Calculated properties

Within transition-state theory on r2SCAN+rVV10, the reaction Si-O + H2O → Si-OH + H-O of one molecule with one Si-O bond in organosilicate glass (SiCOH) with one methyl group to three Si (modelled as Si30C10O55H30) (at one 1.6 Å bond picked as typical, with the attacked Si bonded to 4 O, and the leaving O to 2 Si at an angle of 145° to the bond) (remark: not checked against measurements; the glass is a bond-switching model; no tunnelling or back reaction) is found to have a common logarithm of the preexponential factor A in s⁻¹ (T = 900 °C, zero-point contribution included) of 11.4.

A vacancy of Ga in beta-Ga2O3 (C2/m) (on the Ga site with 4 O neighbours at a mean 1.84 Å, net spin 1 μB at charge 0 and 2 μB at charge -1, in a metastable form at charge 0) was studied in HSE06 (remark: one charge is never the lowest (negative U); may be a broken-symmetry spin state; the host also self-traps holes; such energies were too low in their lab check), where its classical (Franck-Condon) emission energy for radiative hole capture at charge -1 equals 0.14 eV and its vertical optical transition energy for hole ionization at q = 0 equals 2.66 eV.